Computed values

[DFT-r2SCAN] RuTa4(11-20) surface [R-3m]: E_ad (intact H2O, r2SCAN) = -0.78 eV
[DFT-r2SCAN] Fe3Ni12Ge [Im-3m], (111) surface: E_ad (intact H2O, r2SCAN) = -0.52 eV
[DFT-r2SCAN] HfGe2 [Cmcm], (021) surface: E_ad (intact H2O, r2SCAN) = -0.65 eV
[DFT-r2SCAN] Ni4La2GeSb3(112) surface [P4mm]: E_ad (intact H2O, r2SCAN) = -0.87 eV
[DFT-r2SCAN] Ni2Si3(0001) surface [P63/mmc]: E_ad (intact H2O, r2SCAN) = -0.36 eV
[DFT-r2SCAN] Zr3SiN(130) surface [Cmcm]: E_ad (intact H2O, r2SCAN) = -0.91 eV
[DFT-r2SCAN] Ir3Ni7(11-2) surface [C2/m]: E_ad (intact H2O, r2SCAN) = -0.51 eV
[DFT-r2SCAN] Au11Cu54(10-10) surface [P-6]: E_ad (intact H2O, r2SCAN) = -0.50 eV